Calculated properties

Formula & Space group & System & experiment & Functional & Remark & Result \\
\hline
monoclinic In$_{7}$As$_{3}$Sb$_{4}$ & C2/m & Si at the In position (next to 1 As and 5 Sb), on 1 of 21 sublattice sites & - & r²SCAN & - & substitution energy E$_{sub}$ 0.83 eV \\
monoclinic Ga$_{5}$Ca$_{3}$ & P2$_{1}$/m & Si at the Ga position (site 1 of 3), on 1 of 20 sublattice sites & - & N12 & doubtful: it includes the strain energy of another functional's geometry & substitution energy E$_{sub}$ 0.11 eV \\
monoclinic Al$_{2}$InAs$_{3}$ (010) & Cc & t$_{film}$ = 12.3 Å & - & HSE03 & doubtful: it includes the strain energy of another functional's geometry & surface energy σ 0.66 J/m2 \\
tetragonal Al$_{3}$Ru$_{2}$ & I4/mmm & - & - & rev-vdW-DF2 & - & density of states N(E) averaged over approximately E$_{F}$ ± 0.4 eV 0.334 states/eV per atom \\
hexagonal-diamond Ge & P6$_{3}$/mmc & Li substitutional, doped with 1.39% lithium & - & r²SCAN & doubtful: differences from other cells or methods may come from unequal k-meshes, smearings or other settings & doped-site bond distance d$_{avg}$, averaged over the 4 nearest neighbours 2.439 Å \\
Ta5NbC6 & P-3m1 & neutral Nb vacancy, 48-atom cell & - & HSE06 & - & density of states N(E) averaged over approximately E$_{F}$ ± 0.4 eV 0.249 states/eV per atom \\
Pt$_{2}$Nb$_{3}$Ti$_{4}$ & - & film with its surfaces parallel to the (10$\bar{1}$0) planes, roughly 8 angstroms thick, using the ordered phase's crystallographic axes & - & PBEsol & - & length of lattice vector a 4.423 Å; cell length b 8.398 Å; ⟨d$_{NN}$⟩ 2.599 Å; separation of the outermost nuclei along the surface normal 6.217 Å \\
Cu2Sb-type AlMnGe & - & - & ordered moment 1.7 μB (Cu2Sb type, for Mn, M(I) site) & r²SCAN+rVV10 & - & density of states N(E) averaged over approximately E$_{F}$ ± 0.4 eV 0.335 states/eV per atom; spin polarisation of the electronic states near the Fermi level 33.76 %; max. atomic spin moment m$_{s}$ 2.592 μB \\
rhombohedral AlGa$_{3}$As$_{3}$Sb & R3m & - & - & r²SCAN & - & average volume per atom 24.3 Å3/atom \\
tetragonal Cu$_{3}$Ni (110) & P4/mmm & t$_{film}$ = 3.5 Å & - & mBEEF & doubtful: it includes the strain energy of another functional's geometry & surface energy σ 1.61 J/m2 \\
tetragonal ZnFe$_{6}$Ge & P4/mmm & - & - & r²SCAN & - & density of states N(E) averaged over approximately E$_{F}$ ± 0.4 eV 0.494 states/eV per atom; spin polarisation of the electronic states near the Fermi level -43.24 %; max. atomic spin moment m$_{s}$ 2.655 μB \\
monoclinic Ga$_{5}$InTe$_{3}$Se$_{3}$ & Cm & - & - & r²SCAN+D3(BJ)+SOC & - & m$_{e}$* 0.28 m0 \\
GaB4As5 & Imm2 & (100) surface, 3.5 Å film & - & WC & - & electron affinity 3.98 eV \\
TiErGe & - & film with its surfaces parallel to the (001) planes, thickness ~8 Å, La replacing the outermost Er atoms & - & HISS & - & magnetic moment per atom 0.28 μ_B/atom \\
monoclinic In$_{4}$Se$_{3}$S & P2/m & 2D sheet, layer count 1 & - & HSE12s & - & theoretical electronic band gap 2.43 eV \\
trirutile-type Ta$_{2}$MgO$_{6}$ & - & Fe at the Mg position, on 1 of 4 sublattice sites & - & B3LYP & - & theoretical highest occupied to lowest unoccupied eigenvalue gap 2.762 eV; total spin moment per cell 4 μB; max. atomic spin moment m$_{s}$ 3.583 μB \\
tetragonal Ga$_{4}$Y$_{3}$La & P4/mmm & Pb at the Ga position, on 1 of 16 sublattice sites & - & r²SCAN+rVV10+SOC & - & density of states N(E) averaged over approximately E$_{F}$ ± 0.4 eV 0.462 states/eV per atom \\
YHfPt4Ga2 & P-6m2 & (11-20) surface, 10.7 Å film & - & PBEsol & - & work function φ 4.35 eV \\
rhombohedral Ni$_{2}$CoTi$_{2}$Si$_{10}$ & R$\bar{3}$m & neutral Ti-on-Si antisite (next to 1 Ni, 3 Si and 3 Ti), 45-atom host supercell & - & r²SCAN & - & mean outward NN displacement Δr around the defect 0.104 Å; largest displacement of a host atom 0.330 Å \\
tetragonal MnPdLaGe$_{2}$ & I$\bar{4}$m2 & neutral Pd interstitial, 25-atom host supercell & - & r²SCAN & - & density of states N(E) averaged over approximately E$_{F}$ ± 0.4 eV 0.367 states/eV per atom; spin polarisation of the electronic states near the Fermi level 4.79 %; total spin moment per cell 20.5 μB; max. atomic spin moment m$_{s}$ 3.969 μB \\
Nb3Ru4Cu & I4/mmm & - & - & r²SCAN+rVV10+SOC & - & density of states N(E) averaged over approximately E$_{F}$ ± 0.2 eV 0.288 states/eV per atom \\
kotulskite (PdTe) & P63/mmc & (11-20) surface, 10.4 Å film & - & PET-OMAD-S (machine-learned potential) & - & surface energy σ 0.64 J/m2 \\
orthorhombic Ta$_{2}$HfC$_{2}$ & Immm & - & - & HSE06 & doubtful: it includes the strain energy of another functional's geometry & enthalpy of formation -0.82 eV atom⁻¹ \\
tetragonal AlNi$_{7}$ (100) & I4/mmm & t$_{film}$ = 3.5 Å & - & PBEsol & - & surface energy σ 2.57 J/m2 \\
monoclinic In$_{6}$P$_{3}$AsSb$_{2}$ & Pm & - & - & HSE06 & - & theoretical largest gap near E$_{F}$ 0.341 eV; theoretical highest occupied to lowest unoccupied eigenvalue gap 0.341 eV \\
ZnPt$_{2}$Rh & - & film with its surfaces parallel to the (100) planes, approximately 8 Å in thickness, {110}-oriented in the parent tetragonal frame, palladium in place of the outermost platinum & - & LDA & - & theoretical electronic band gap 0.00 eV \\
orthorhombic SnTi$_{5}$ & Cmmm & - & - & HSE06 & - & theoretical electronic band gap 0.00 eV \\
RaSb2O6 & P-31m & Ge substituting for Sb, 1 in 12 & - & r²SCAN & - & length of lattice vector a 5.322 Å; c-axis length 5.966 Å; doped-site bond distance d$_{avg}$, averaged over the 6 nearest neighbours 1.904 Å; ΔV$_{atom}$/V$_{atom}$ -1.044 % \\
monoclinic Sn$_{3}$RhCa$_{3}$ (001) & C2/m & t$_{film}$ = 14.2 Å & - & HSE06 & - & work function φ 3.71 eV \\
hexagonal GaCoY (10$\bar{1}$0) & P$\bar{6}$2m & t$_{film}$ = 6.0 Å & - & r²SCAN & - & surface energy σ 1.56 J/m2 \\
rhombohedral FeCr$_{3}$ & R$\bar{3}$m & - & - & MEAM (force field) & - & B$_{0}$ 199 GPa \\
orthorhombic InAg$_{4}$Au (100) & Cmmm & t$_{film}$ = 8.2 Å & - & PBEsol & - & work function φ 4.49 eV \\